Simulation summary

PBEsol predicts that Cd₂HgZn₂S₅ (space group R3m) has an energy of formation of -0.6 eV/atom.